Calculated properties

tetragonal Sc₄AgZn₅ [P4/mmm], point defect Sc_Zn⁰ (site 3 of 3), 40 atoms/cell; r²SCAN; DOS near E_F (about ±0.4 eV) 0.724 states/eV per atom
tetragonal Zr₂Cu₂Si₂AsP [P4mm], point defect V_As⁰, 32 atoms/cell; r²SCAN+SOC; DOS near E_F (about ±0.4 eV) 0.222 states/eV per atom
monoclinic TiAl₇ [C2/m], point defect Ta_Ti, on 1 of 9 sublattice sites; MVS (remark: doubtful); DOS near E_F (about ±0.4 eV) 0.436 states/eV per atom
tetragonal NbSi₇C₈ [P4̄m2]; LDA; DOS near E_F (about ±0.4 eV) 0.264 states/eV per atom
triclinic Nb₅Mo₅Si₆ [P1]; PBEsol; DOS near E_F (about ±0.4 eV) 0.576 states/eV per atom
hexagonal Co₆ZrSi₄ [P6̄m2], point defect V_Co⁰ (12-fold site), 33 atoms/cell; r²SCAN+rVV10; DOS near E_F (about ±0.4 eV) 0.588 states/eV per atom
Ta2Pt2Se5Te3 [P3m1]; r²SCAN+D3(BJ)-ATM; DOS near E_F (about ±0.4 eV) 0.393 states/eV per atom
orthorhombic V₃AsN [Cmcm], point defect C_N, on 1 of 6 sublattice sites; r²SCAN; DOS near E_F (about ±0.4 eV) 0.799 states/eV per atom
tetragonal VPd₆In [P4/mmm], point defect Mo_V, on 1 of 4 sublattice sites; r²SCAN; DOS near E_F (about ±0.4 eV) 0.592 states/eV per atom; spin polarization P close to the Fermi level 28.71 %; total spin moment m_s of the cell 4.252 Bohr magnetons; largest atomic spin magnetic moment 1.726 Bohr magnetons
monoclinic AgCu₈In₃ [Cm], point defect V_In⁰ (next to 1 Ag, 12 Cu and 3 In), 36 atoms/cell; r²SCAN; DOS near E_F (about ±0.4 eV) 0.345 states/eV per atom
orthorhombic Ca₂Au₃Ga₄Al [C222], point defect Sn_Ga (site 2 of 3), on 1 of 12 sublattice sites; HSE06; DOS near E_F (about ±0.4 eV) 0.335 states/eV per atom
L12 MnPt₃ [Pm3̄m]; PBEsol; DOS near E_F (about ±0.4 eV) 0.861 states/eV per atom; spin polarization P close to the Fermi level 38.53 %; largest atomic spin magnetic moment 3.778 Bohr magnetons; vs measured: ordered moment 3.72 μB (for Mn, Mn site, incompletely ordered alloy, polarized neutron diffraction)